Simulation summary

DFT (PBE) gives tetragonal HfTiO4 in I-4m2 a cell volume per atom of 13 Å^3/atom.
BLYP gives cubic MoNiSi (110) in F-43m (t_film = 7.8 Å) a density of states within about 0.2 eV of the Fermi energy of 1.186 states/eV per atom, a DOS spin polarization near EF of 18.94 % and a maximum local spin moment of 0.575 μB.
DFT (PBEsol) predicts that trigonal HfSiC2 (11-20) in P3m1 (t_film = 6.7 Å) has an E_vac − E_VBM of 3.9 eV.
WC gives the (110) surface of SnS in Pnma (3.8 Å film) a surface energy per unit area of 0.4 J/m².
PET-OMat-S (machine-learned potential) gives LaPd2Ge2 in I4/mmm a cell volume per atom of 20 Å^3/atom.
DFT (PBEsol) gives orthorhombic Li2TeO4 in Cmcm (remark: doubtful) a mh* (harmonic average over directions) of 2.427 m_0.
DFT (r2SCAN) gives trigonal Hg3Zn2CdS3Se3 (10-10) in P31m (t_film = 18.5 Å) an EA of 4.8 eV.
DFT (r2SCAN) gives Hf replacing Sc (HfSc) in MgCu2-type ScAl2 (with 12.5% hafnium) a density of states within about 0.4 eV of the Fermi energy of 0.462 states/eV per atom.
DFT (PBEsol) predicts that hexagonal ZrTiN2 (11-20) in P-6m2 (t_film = 9.1 Å) has a surface energy per unit area of 2.8 J/m².
DFT (PBE) gives the (110) surface of chalcopyrite LiGaTe2 in I-42d (4.5 Å film) an E_vac − E_VBM of 5.9 eV.
DFT (r2SCAN) gives rhombohedral Ca2PI (11-20) in R-3m (t_film = 4.3 Å) a surface energy per unit area of 0.7 J/m².
DFT (PBEsol) predicts that Hg replacing Y (HgY) in rhombohedral YAlN2 in R-3m (substitution level 1/7) has an energy of substitution of 6.0 eV.
r²SCAN+D3(BJ) predicts that monoclinic Hf3SSe5 in Cm (remark: doubtful) has an electron effective mass m* of 0.52 m_0.
DFT (PBE) predicts that trigonal ZrMoS3Te in P3m1 (remark: doubtful) has a density of states within about 0.4 eV of the Fermi energy of 0.206 states/eV per atom.
hybrid DFT (HSE06) gives monoclinic Sn3Ge4Si3 in Cm a computed electronic gap between occupied and empty levels of 0.041 eV.
In experiments on Si0.5Ge0.5 (alloy, amorphous), the optical gap is 1.43 eV (film, hydrogenated a-Si,Ge:H, about 50 at.% Ge, magnetron sputtered, Tauc plot). hybrid DFT (HSE06) gives zinc-blende SiGe in F-43m a computed largest eigenvalue gap in the neighborhood of the Fermi level of 1.154 eV and a computed electronic gap between occupied and empty levels of 1.154 eV.